First-principles data

MgTe (space group F-43m, cubic), Ga-on-Mg substitution, 1 of 16 replaced by GGA-PBEsol (remark: doubtful) => net spin magnetisation per cell 0.500 μB, largest local spin magnetic moment μ_spin 0.118 μB
AgZn2MnS4 (space group I-42m, tetragonal), Br-on-S substitution, 1 of 16 replaced by HSE => net spin magnetisation per cell 17 μB, largest local spin magnetic moment μ_spin 4.228 μB
Sr4As2Te (space group I41/amd, tetragonal), neutral As-site vacancy, supercell of 28 atoms by r²SCAN (remark: doubtful) => net spin magnetisation per cell 0.500 μB, largest local spin magnetic moment μ_spin 0.015 μB
chalcopyrite MgSiAs2, Re-on-Mg substitution, 1 of 16 replaced by r2SCAN+rVV10 => net spin magnetisation per cell 1 μB, largest local spin magnetic moment μ_spin 0.453 μB
Ba2ZrGeO6 (space group Fm-3m, cubic), Ga-on-Ge substitution, 1 of 4 replaced by r²SCAN (remark: doubtful) => net spin magnetisation per cell 0.329 μB, largest local spin magnetic moment μ_spin 0.030 μB
Na4AgI5 (space group R-3m, rhombohedral), neutral Na-site vacancy (site 2 of 2), supercell of 30 atoms by TM => net spin magnetisation per cell 0.961 μB, largest local spin magnetic moment μ_spin 0.101 μB
beta-ZnMoO4, Cu-on-Zn substitution, 1 of 4 replaced by PBEsol+SOC => net spin magnetisation per cell 0.997 μB, largest local spin magnetic moment μ_spin 0.582 μB, largest single-atom μ_orb (magnitude) 0.108 μB
LaAlTa2O8 (space group Cm, monoclinic), neutral interstitial Al, supercell of 24 atoms by EV93 => net spin magnetisation per cell 1.002 μB, largest local spin magnetic moment μ_spin 0.351 μB
HfZr3O8 (space group C222, orthorhombic), Sc-on-Zr substitution (site 1 of 2), 1 of 12 replaced by AM05 (remark: doubtful: the moment doesn't fit the electron count, so bands are partly filled on this k-mesh) => net spin magnetisation per cell 0.794 μB, largest local spin magnetic moment μ_spin 0.076 μB
Li2CrCl4 (space group C2/c), Cd substituting for Li (6-fold site), 1 in 8 by GGA-PBEsol (remark: not the ground state) => net spin magnetisation per cell 17 μB, largest local spin magnetic moment μ_spin 3.723 μB
Mg5MnS6 (space group C2/m, monoclinic), neutral F interstitial defect, supercell of 36 atoms by PBEsol+SOC => net spin magnetisation per cell 13.98 μB, largest local spin magnetic moment μ_spin 4.290 μB, largest single-atom μ_orb (magnitude) 0.004 μB
Sc2InAlN4 (space group P4/mmm, tetragonal), neutral In-site vacancy, supercell of 32 atoms by r2SCAN+rVV10 (remark: doubtful: the moment doesn't fit the electron count, so bands are partly filled on this k-mesh) => net spin magnetisation per cell 0.645 μB, largest local spin magnetic moment μ_spin 0.099 μB
GaSi3C3N (space group Pm), neutral Ga vacancy, 32-atom cell by optB86b-vdW (remark: doubtful: the moment doesn't fit the electron count, so bands are partly filled on this k-mesh) => net spin magnetisation per cell 2.443 μB, largest local spin magnetic moment μ_spin 0.337 μB
V2FeNiSn2 (space group I-42d, tetragonal), neutral Sn-site vacancy, supercell of 24 atoms by r²SCAN (remark: doubtful) => net spin magnetisation per cell 2.098 μB, largest local spin magnetic moment μ_spin 2.795 μB
8H-ZnS, I-on-S substitution (site 4 of 4), 12.5% I doping by PBEsol+D3(BJ) (remark: doubtful: the moment doesn't fit the electron count, so bands are partly filled on this k-mesh) => net spin magnetisation per cell 0.620 μB, largest local spin magnetic moment μ_spin 0.235 μB
ScAl3N4 (space group P3m1, trigonal), Hg-on-Al substitution (site 4 of 6), 1 of 18 replaced by revTPSS => net spin magnetisation per cell 0.964 μB, largest local spin magnetic moment μ_spin 0.186 μB